Within r2SCAN meta-GGA, Cu₂Al₃ (space group P3̄m1) is found to have a ratio of the two largest principal plasma energies (smaller/larger) of 1, a solar absorptance of a flat surface of 37 %, a visible light transmittance of a film 200 nm thick of 0.00 %, a negative of the ratio of the real to the imaginary part of the permittivity at 555 nm of 0.00, a reflectance R at λ = 555 nm of 58 % and a polarization-dependent reflectance difference (555 nm) of 4 points. ordered Sn₀.₈₇₅Ge₀.₁₂₅O₂ (space group Immm) was studied in r2SCAN's bands fitted to HSE06's (with spin-orbit coupling), where its HSE06+SOC band gap of the bands used equals 2.84 eV. Within r2SCAN meta-GGA, the (0 4 1) face of TiGe₂ (titanium digermanide) (space group Cmcm) is found to have an electron work function of 4.69 eV. The (1 1 3) face of Fe₆RhGe (space group P4/mmm) was studied in r2SCAN meta-GGA, where its γ_surf equals 2.09 J/m2. Within r2SCAN meta-GGA, the (0 0 1) face of Ag₈Cd (space group I4/mmm) is found to have an electron work function of 4.09 eV. Within the Boltzmann equation for a metal (r2SCAN, scaled by Ziman's formula, with PBEsol's spin-orbit correction), Ta₄C₃ (space group R3m) is found to have a Ziman resistivity ρe-ph at T = 77 K (r²SCAN plus SOC correction, if any) of 8.77 micro-ohm cm. Y₄C₇ (space group P2₁/c) was studied in r2SCAN meta-GGA, where its volumetric mass density equals 4.59 g cm⁻³, its E_compound − E_competing phases equals -40 meV atom⁻¹ and its cohesive energy (E_coh) equals 6.79 eV per atom. Within r2SCAN meta-GGA, Ce3Pt3Bi4 (space group I-43d) is found to have a volumetric mass density of 11.88 g cm⁻³, an E_compound − E_competing phases of 32 meV atom⁻¹, a cohesive energy (E_coh) of 4.78 eV per atom and a DOS at the Fermi level of 0.96 per eV per atom.